Calculated properties

With r2SCAN+rVV10, we obtain for Bi2In2Sr (space group P63/mmc) (treated as non-magnetic) a formation energy from the elements of -0.48 eV/atom.
With r2SCAN meta-GGA, we obtain for Nb2O4Sr (space group Pbcm) a D_calc of 5.97 g/cm^3, a signed distance to the hull of all other phases (positive above) of -28 meV/atom and a cohesive energy of 6.59 eV/atom.
Calculations on the (211) surface of CuAl2-type Ta2Ni (space group I4/mcm) (no spin) with r2SCAN meta-GGA yield a specific surface energy of 2.78 J/m2.
With r2SCAN meta-GGA, we obtain for Fe7Ge (space group R-3m) a shear modulus G of 74 GPa and a modulus of elasticity in tension of 194 GPa.